| crystal | space group | method | remark | energy relative to the composition-weighted average of Y2Se3 and Y2S3 in their C2/c forms [meV per atom] |
|---|---|---|---|---|
| Y4SeS5 | P-1 | HSE06 | doubtful: it includes the strain energy of another functional's geometry | -4.579 |